Task: estimate the GGA-PBEsol result for a 2D slab of ordered AsSbSe0.5Te0.5S2.
Answer: ΔE_mix vs. isostructural 2D As2Sb2SeTe5 and 2D As2Sb2SeS5 33.06 meV/atom